First-principles data

Q: What does PET-OMAD-S (machine-learned potential) give for Ge₇Si₆Sn (C2) (+1% (100) biaxial strain)?
A: The E_strain is 1.652 meV per atom and the average in-plane stress (σxx + σyy)/2 (tensile > 0) is 1.191 GPa.

Task: estimate the MACE-MPA-0 (machine-learned potential) result for NiCu4 (R-3m) (+3.6% shear strain between [1-100] and [0001]).
Answer: E_strain 2.020 meV per atom and shearing stress (τ) 1.491 GPa

Q: What does EAM (force field) give for fluorite-type Al₂Cu (Fm3̄m) (+0.5% (111) biaxial strain)?
A: The E_strain is 0.675 meV per atom and the average in-plane stress (σxx + σyy)/2 (tensile > 0) is 1.428 GPa.

Task: estimate the MACE-MPA-0 (machine-learned potential) result for a nanosheet of FeH₂O₂ (biaxially strained in plane by -1%).
Answer: E_strain 0.923 meV per atom and average in-plane stress (tensile positive) -0.785 N/m

Task: estimate the DFT-PBEsol result for wurtzite aluminum nitride (P6₃mc) (-2% (0001) biaxial strain).
Answer: E_strain 12.61 meV per atom and average in-plane stress (σxx + σyy)/2 (tensile > 0) -9.841 GPa

Q: What does DFT-PBE give for Ge₄Si₃Sn (P3m1) (+2.4% (0001) biaxial strain)?
A: The E_strain is 12.84 meV per atom and the average in-plane stress (σxx + σyy)/2 (tensile > 0) is 3.492 GPa.

Task: estimate the DFT-r2SCAN result for ScInN2 (C2/m) (+4.5% biaxial strain in the (001) plane) (remark: doubtful).
Answer: E_strain 43.49 meV per atom

Q: What does PET-MAD-S 1.6 (machine-learned potential) give for Ge₂MoSi₂W (Amm2) (under biaxial strain of +1% in the (001) plane, other dimensions fixed)?
A: The E_strain is 3.907 meV per atom and the average in-plane stress (σxx + σyy)/2 (tensile > 0) is 4.343 GPa.

Q: What does PET-MAD-S 1.6 (machine-learned potential) give for Ba3SrTa2O9 (P-3m1) (-0.8% biaxial strain in the (11-20) plane)?
A: The E_strain is 1.249 meV per atom and the average in-plane stress (σxx + σyy)/2 (tensile > 0) is -1.655 GPa.

Q: What does PET-OMAD-S (machine-learned potential) give for Al₇As₈Ga (C2/m) (ε_[100] = -0.75%, uniaxial)?
A: The E_strain is 0.376 meV per atom and the uniaxial normal stress (compression negative) is -0.882 GPa.

Task: estimate the DFT-PBE result for AgMo₆S₈ Chevrel phase (+1.5% strain along [11̄00], no Poisson relaxation).
Answer: E_strain 1.209 meV per atom and uniaxial normal stress (compression negative) 1.449 GPa

Q: What does DFT-PBE give for a sheet of InGaSe3 (+2% uniaxial strain in its plane, at right angles to a shortest lattice vector, other dimensions held)?
A: The E_strain is 2.348 meV per atom and the uniaxial membrane stress (negative in compression) is 1.422 N/m.

Task: estimate the PET-MAD-S 1.6+D3(BJ) (machine-learned potential) result for beta-copper(I) tetraiodomercurate(II) (I4̄2m) (ε_[110] = +1.2%, uniaxial).
Answer: E_strain 0.521 meV per atom and uniaxial normal stress (compression negative) 0.419 GPa

Task: estimate the PET-MAD-S 1.6+D3(BJ) (machine-learned potential) result for Ba₂O₆SnTi (P4mm) (ε_[110] = +1.5%, uniaxial).
Answer: E_strain 2.310 meV per atom and uniaxial normal stress (compression negative) 3.601 GPa

Q: What does PET-OMat-S (machine-learned potential) give for O₆Si₂Zr (C222) (-3% strain along [010], no Poisson relaxation)?
A: The E_strain is 6.017 meV per atom and the uniaxial normal stress (compression negative) is -3.606 GPa.

Q: What does SevenNet-0 (machine-learned potential) give for HfNbO₈Ti₂ (P422) (-0.8% (100) biaxial strain) (remark: doubtful: the cells may differ in a second way, such as a distortion that only some of them made, so their differences needn't come from the stated change)?
A: The E_strain is -1.760 meV per atom and the average in-plane stress (σxx + σyy)/2 (tensile > 0) is -0.647 GPa.

Q: What does MACE-MPA-0 (machine-learned potential) give for S₆SnTa₃ (P6₃/mcm) (-1.6% (112̄0) biaxial strain)?
A: The E_strain is 4.390 meV per atom and the average in-plane stress (σxx + σyy)/2 (tensile > 0) is -2.080 GPa.

Q: What does optB88-vdW give for Ge₃Si₂Sn (Imm2) (ε_[001] = +1%, uniaxial)?
A: The E_strain is 0.634 meV per atom and the uniaxial normal stress (compression negative) is 0.810 GPa.

Q: What does PET-OMat-S (machine-learned potential) give for MgZn2O3 (Cm) (-1% biaxial strain in the (001) plane)?
A: The E_strain is 1.538 meV per atom and the average in-plane stress (σxx + σyy)/2 (tensile > 0) is -1.986 GPa.

Task: estimate the MACE-MPA-0 (machine-learned potential) result for NbW3 (Cmmm) (+3% biaxial strain in the (001) plane).
Answer: E_strain 40.49 meV per atom and average in-plane stress (σxx + σyy)/2 (tensile > 0) 12.11 GPa

Task: estimate the PBE+D3 result for Cd₂SSe (P3m1) (+3% (112̄0) biaxial strain).
Answer: E_strain 11.13 meV per atom and average in-plane stress (σxx + σyy)/2 (tensile > 0) 2.300 GPa

Q: What does GFN1-xTB (tight binding) give for wurtzite GaAs (P63mc) (-0.75% uniaxial strain along [11-20])?
A: The E_strain is 0.345 meV per atom and the uniaxial normal stress (compression negative) is -0.628 GPa.

Q: What does PET-OMat-S+D3(BJ) (machine-learned potential) give for 2H-tungsten diselenide (P6₃/mmc) (+1% (0001) biaxial strain)?
A: The E_strain is 2.737 meV per atom and the average in-plane stress (σxx + σyy)/2 (tensile > 0) is 2.150 GPa.

Q: What does DFT (LDA) give for InAlO3 (R3m) (+1.6% uniaxial strain along [0001])?
A: The E_strain is 2.286 meV per atom and the uniaxial normal stress (compression negative) is 4.311 GPa.